First-principles data

Calculations on crystalline silicon (Fd-3m) with 7.7×10²⁰ cm⁻³ of oxygen impurities occupying 1.56% of the lattice sites (periodic array of neutral dopants, at the undoped r2SCAN lattice, site symmetry mm2, no spin-orbit coupling) with LAK on r²SCAN geometries (remark: not checked against measurements; other states lie between the host-like edges) yield a calculated dopant-induced band-gap change ΔE_g between host-derived band edges of 0.082 eV.
Calculations on Se-doped AlAs (F-43m, 3.4×10²⁰ cm⁻³, 1.56% of As sites substituted) (periodic array of neutral dopants, at the undoped r2SCAN lattice, no spin-orbit coupling) with LAK on r²SCAN geometries (remark: the same calculation in HSE06 missed its lab check) yield a calculated dopant-induced band-gap change ΔE_g between host-derived band edges of -0.003 eV.
With r²SCAN on r²SCAN+rVV10 geometries, we obtain for 2H-stacked WSe2 (P63/mmc) in which ruthenium substitutes for 4.17% of the tungsten atoms (impurity density 6.7×10²⁰ cm⁻³) (bulk layered crystal, periodic array of neutral dopants, at the undoped r2SCAN+rVV10 lattice, site symmetry mm2, no spin-orbit coupling) (remark: not checked against measurements; another form is close in energy, and other methods may prefer it; other states lie between the host-like edges) a calculated dopant-induced band-gap change ΔE_g between host-derived band edges of 0.038 eV.
With HSE06 on r²SCAN geometries, we obtain for Cd-doped InSb (F-43m, 9.0×10²⁰ cm⁻³, 6.25% of In sites substituted) (periodic array of neutral dopants, at the undoped r2SCAN+rVV10 lattice, no spin-orbit coupling) (remark: this method missed its lab check) a calculated dopant-induced band-gap change ΔE_g between host-derived band edges of 0.008 eV.
Calculations on Sb-doped GaAs (F-43m, 3.4×10²⁰ cm⁻³, 1.56% of As sites substituted) (periodic array of neutral dopants, at the undoped r2SCAN lattice, no spin-orbit coupling) with LAK on r²SCAN geometries (remark: the same calculation in HSE06 missed its lab check) yield a calculated dopant-induced band-gap change ΔE_g between host-derived band edges of -0.012 eV.
Calculations on crystalline silicon (Fd-3m) with 3.9×10²⁰ cm⁻³ of indium impurities occupying 0.781% of the lattice sites (periodic array of neutral dopants, at the undoped r2SCAN lattice, no spin-orbit coupling) with TASK on r²SCAN geometries (remark: the same calculation in HSE06 missed its lab check) yield a calculated dopant-induced band-gap change ΔE_g between host-derived band edges of -0.123 eV.
Calculations on 2H-WSe2 (P63/mmc) with O on 1% of the Se sites (3.2×10²⁰ cm⁻³) (bulk layered crystal, periodic array of neutral dopants, at the undoped r2SCAN+rVV10 lattice, no spin-orbit coupling) with r²SCAN on r²SCAN+rVV10 geometries (remark: the same calculation in HSE06 missed its lab check) yield a calculated dopant-induced band-gap change ΔE_g between host-derived band edges of -0.003 eV.
With LAK on r²SCAN geometries, we obtain for β-Ga2O3 (C2/m) with P on 1.67% of the Ga sites (6.3×10²⁰ cm⁻³) (periodic array of neutral dopants, site beside 4 O, at the undoped r2SCAN lattice, site symmetry m, no spin-orbit coupling) (remark: the same calculation in HSE06 missed its lab check) a calculated dopant-induced band-gap change ΔE_g between host-derived band edges of -0.047 eV.
Calculations on germanium-doped c-BN (F-43m) (Ge on 3.12% of B sites, 2.7×10²¹ Ge atoms per cm³) (periodic array of neutral dopants, at the undoped r2SCAN lattice, no spin-orbit coupling) with LAK on r²SCAN geometries (remark: the same calculation in HSE06 missed its lab check) yield a calculated dopant-induced band-gap change ΔE_g between host-derived band edges of -0.195 eV.
With DFT (r2SCAN), we obtain for rutile GeO2 (P42/mnm) with Hf on 4.17% of the Ge sites (1.5×10²¹ cm⁻³) (periodic array of neutral dopants, at the undoped r2SCAN lattice, no spin-orbit coupling) (remark: the same calculation in HSE06 missed its lab check) a calculated dopant-induced band-gap change ΔE_g between host-derived band edges of 0.221 eV.
Calculations on oxygen-doped 4H-SiC (P6_3mc) containing 1.3×10²¹ cm⁻³ of substitutional O_C (2.78% of that sublattice) (periodic array of neutral dopants, site beside 4 Si (quasi-cubic), at the undoped r2SCAN lattice, site symmetry m, no spin-orbit coupling) with HSE06 on r²SCAN geometries (remark: not checked against measurements; another form is close in energy, and other methods may prefer it; other states lie between the host-like edges) yield a calculated dopant-induced band-gap change ΔE_g between host-derived band edges of 0.071 eV and a calculated gap between occupied and unoccupied bands of the doped supercell at the sampled k-points of 1.811 eV.
Calculations on GaAs (F-43m) with F on 3.12% of the As sites (6.9×10²⁰ cm⁻³) (periodic array of neutral dopants, at the undoped r2SCAN lattice, site symmetry mm2, no spin-orbit coupling) with HSE06 on r²SCAN geometries (remark: not checked against measurements; other states lie between the host-like edges) yield a calculated dopant-induced band-gap change ΔE_g between host-derived band edges of 0.195 eV and a calculated gap between occupied and unoccupied bands of the doped supercell at the sampled k-points of 1.345 eV.
Calculations on Br-doped CdTe (F-43m, 4.5×10²⁰ cm⁻³, 3.12% of Te sites substituted) (periodic array of neutral dopants, at the undoped r2SCAN+rVV10 lattice, no spin-orbit coupling) with LAK on r²SCAN geometries (remark: the same calculation in HSE06 missed its lab check) yield a calculated dopant-induced band-gap change ΔE_g between host-derived band edges of -0.060 eV.
Calculations on cubic BN (F-43m) with Sn on 3.12% of the B sites (2.7×10²¹ cm⁻³) (periodic array of neutral dopants, at the undoped r2SCAN lattice, no spin-orbit coupling) with TASK on r²SCAN geometries (remark: the same calculation in HSE06 missed its lab check) yield a calculated dopant-induced band-gap change ΔE_g between host-derived band edges of -0.228 eV.
Calculations on Y-doped InAs (F-43m, 5.6×10²⁰ cm⁻³, 3.12% of In sites substituted) (periodic array of neutral dopants, at the undoped r2SCAN+rVV10 lattice, no spin-orbit coupling) with HSE06 on r²SCAN geometries (remark: this method missed its lab check) yield a calculated dopant-induced band-gap change ΔE_g between host-derived band edges of 0.153 eV.
Calculations on 2H-stacked WSe2 (P63/mmc) in which chlorine substitutes for 1.56% of the selenium atoms (impurity density 5.0×10²⁰ cm⁻³) (bulk layered crystal, periodic array of neutral dopants, at the undoped r2SCAN+rVV10 lattice, no spin-orbit coupling) with r²SCAN on r²SCAN+rVV10 geometries (remark: the same calculation in HSE06 missed its lab check) yield a calculated dopant-induced band-gap change ΔE_g between host-derived band edges of -0.035 eV.